Simulation summary

| Crystal | System | Theory | Remark | Zn 2p3/2 binding energy (referenced to the vacuum level of the adsorbate-free surface, calibrated to one measured line) [eV] |
|---|---|---|---|---|
| hydroxylated w-ZnO(0001) with a bridging OH coverage of 5.6 nm⁻² | surface Zn atom (bonded to 4 O; 1.3 Å below the adsorbate-free surface's top heavy atom; one of 2 alike) beside intact adsorbed N2H4, areal coverage of 0.92 per square nanometer | r2SCAN ΔSCF on r2SCAN+rVV10 geometries | the slab has an unscreened polarization field; the slab's own field lowers the top's lines by roughly 0.2 eV against the substrate's; its calibration, in a metal, may not carry over; a bond of the surface opens | 1024.60 |